{"compound": "hexagonal Cu6ZnGa", "space_group": "P-6m2, No. 187", "system": "neutral H_i defect, supercell size: 24 atoms", "method": "r²SCAN", "largest atomic shift in the host crystal [Å]": 0.134}
{"compound": "LiAgMn2Zr2S8", "space_group": "Imm2", "method": "r²SCAN", "remark": "not the ground state", "magnetization M [μB/atom]": 0.6}
{"compound": "tetragonal MnCo4Ga5", "space_group": "P4/mmm, No. 123", "method": "MACE-MPA-0 (machine-learned potential)", "single-crystal elastic constant C44 [GPa]": 96.11, "ν_VRH": 0.298, "polycrystalline P-wave velocity [km s⁻¹]": 5.216, "polycrystalline shear wave velocity [km s⁻¹]": 2.796, "θ_D^el [K]": 402.5}
{"compound": "Y2AgGa9", "space_group": "P4/mmm", "system": "neutral Ga vacancy (site 3 of 4), 24-atom cell, from the pure elements", "method": "r²SCAN", "formation enthalpy [eV]": 0.6}
{"compound": "orthorhombic Ti3PdAl2", "space_group": "Cmmm, No. 65", "system": "(100)-oriented surface, film thickness 7.6 Å", "method": "HSE06", "remark": "doubtful: it includes the strain energy of another functional's geometry", "surface energy γ [J/m2]": 1.9}
{"compound": "tetragonal CoNi5", "space_group": "P4/mmm, No. 123", "system": "(101)-oriented surface, film thickness 7.1 Å", "method": "GGA-PBEsol", "magnetization M [μB/atom]": 0.9}
{"compound": "orthorhombic La5Pd2Al", "space_group": "Fmmm, No. 69", "system": "In_Al defect, substituted fraction x = 1/4", "method": "r²SCAN", "N(E) within ~0.4 eV of E_F [states/eV per atom]": 1.079}
{"compound": "tetragonal CuZrP2", "space_group": "P4/nmm, No. 129", "system": "Co_Cu defect, substituted fraction x = 1/8", "method": "r²SCAN", "N(E) within ~0.4 eV of E_F [states/eV per atom]": 0.275}
{"compound": "Ag3AsSe4", "space_group": "Pmn21", "method": "PET-MAD-S 1.6 (machine-learned potential)", "Voigt–Reuss–Hill shear modulus [GPa]": 11.37, "VRH-averaged elastic modulus E [GPa]": 31.06, "ω_max(Γ) of the simulation cell [1/cm]": 263.1, "ν_VRH": 0.365, "polycrystalline P-wave velocity [km s⁻¹]": 3.017, "polycrystalline shear wave velocity [km s⁻¹]": 1.389}
{"compound": "tetragonal Hf2ZrPd9", "space_group": "P4/mmm, No. 123", "system": "neutral Vac_Pd defect (site 4 of 4), 24-atom supercell, referenced to the pure elements", "method": "GGA-PBEsol", "formation enthalpy [eV]": 2.4}
{"compound": "K2Li2ThS4", "space_group": "C2/m", "system": "Ba substituting for K, 1 in 8", "method": "GGA-PBEsol", "remark": "doubtful: the moment doesn't fit the electron count, so bands are partly filled on this k-mesh", "net μ_spin per cell [μ_B]": 0.556, "largest local magnetic moment (spin contribution) [μ_B]": 0.089}
{"compound": "hexagonal SrPt2Ge", "space_group": "P6_3/mmc, No. 194", "system": "(11-20)-oriented surface, film thickness 10.8 Å", "method": "MACE-MPA-0 (machine-learned potential)", "surface energy γ [J/m2]": 0.9}